Computed values

HfRhP (space group Pnma) (-1.5% biaxial strain in the (001) plane) was studied in DFT (r2SCAN), where its longest Rh bond length in the first coordination shell equals 3.052 Å and its out-of-plane strain normal to (001) equals 1.196 %.